Calculated properties

compound; space group; case; method; work function [eV]
trigonal Pt₇Ag₂; P3̄1m, No. 162; (0001) surface plane, 6.9 Å film; rev-vdW-DF2; 5.96
RuPt3; P4/mmm; (110) surface, 3.9 Å film; hybrid DFT (HSE06); 5.66
Sr2PtI; -; (010) film, about 9 Å thick (on the ordered crystal's own axes), with Cl for the outermost I; SOGGA; 2.32
cubic NiSbTe; P2₁3, No. 198; (001) surface plane, 6.3 Å film; N12; 4.20